r2SCAN predicts that LaB6 (lanthanum hexaboride) (Pm-3m) has a wavelength of the reflectance dip of 670 nm and a dip reflectivity R_dip of 4 %.

r2SCAN predicts that HfCu2Ga2 (I4/mmm) has a wavelength of the reflectance dip of 440 nm and a dip reflectivity R_dip of 37 %.

r2SCAN gives PdCu4Ag (F-43m) a wavelength of the reflectance dip of 720 nm and a dip reflectivity R_dip of 57 %.

r2SCAN predicts that MgTi2Pd4Zn (R-3m) has a wavelength of the reflectance dip of 390 nm and a dip reflectivity R_dip of 39 %.

r2SCAN gives CuInGa (P4/nmm) a wavelength of the reflectance dip of 700 nm and a dip reflectivity R_dip of 59 %.

r²SCAN+rVV10 gives Y8As3PSe3 (R-3m) a wavelength of the reflectance dip of 600 nm and a dip reflectivity R_dip of 17 %.

r2SCAN gives Hf2RhCu (P4/mmm) a wavelength of the reflectance dip of 400 nm and a dip reflectivity R_dip of 32 %.

r2SCAN gives Pd6Sb2Se (P-62m) a wavelength of the reflectance dip of 420 nm and a dip reflectivity R_dip of 39 %.

r2SCAN predicts that Hf2NbC3 (P-3m1) has a wavelength of the reflectance dip of 660 nm and a dip reflectivity R_dip of 31 %.

r2SCAN predicts that MgNbRu2 (P4/mmm) has a wavelength of the reflectance dip of 410 nm and a dip reflectivity R_dip of 50 %.

r2SCAN predicts that ZnAl3 (Cmmm) has a wavelength of the reflectance dip of 700 nm and a dip reflectivity R_dip of 80 %.

r2SCAN predicts that Zr3Zn2Ga4 (C2/m) has a wavelength of the reflectance dip of 430 nm and a dip reflectivity R_dip of 45 %.

r2SCAN gives La3Pd20Ge6 (Fm-3m) a wavelength of the reflectance dip of 500 nm and a dip reflectivity R_dip of 42 %.

r2SCAN predicts that ScZrIrCu (F-43m) has a wavelength of the reflectance dip of 440 nm and a dip reflectivity R_dip of 30 %.

r2SCAN predicts that La5CuZn4 (P4/mmm) has a wavelength of the reflectance dip of 650 nm and a dip reflectivity R_dip of 57 %.

r2SCAN predicts that Sr3MgRh3 (Cmcm) has a wavelength of the reflectance dip of 430 nm and a dip reflectivity R_dip of 45 %.

r2SCAN predicts that YNi3AlB (P6/mmm) has a wavelength of the reflectance dip of 450 nm and a dip reflectivity R_dip of 36 %.

r2SCAN predicts that HfRh2Pd (P4/mmm) has a wavelength of the reflectance dip of 600 nm and a dip reflectivity R_dip of 41 %.

r2SCAN predicts that Ru2ZrSn (P4/mmm) has a wavelength of the reflectance dip of 740 nm and a dip reflectivity R_dip of 47 %.

r2SCAN gives Ca2Au3GaAl4 (P-4m2) a wavelength of the reflectance dip of 740 nm and a dip reflectivity R_dip of 60 %.

r2SCAN predicts that LiCa2Rh3 (R-3m) has a wavelength of the reflectance dip of 620 nm and a dip reflectivity R_dip of 58 %.

r2SCAN predicts that BaZnIn (P6_3/mmc) has a wavelength of the reflectance dip of 460 nm and a dip reflectivity R_dip of 36 %.

r2SCAN predicts that ScPd2In4 (P4/mmm) has a wavelength of the reflectance dip of 440 nm and a dip reflectivity R_dip of 44 %.

r2SCAN predicts that YHf2N3 (P-3m1) has a wavelength of the reflectance dip of 420 nm and a dip reflectivity R_dip of 2 %.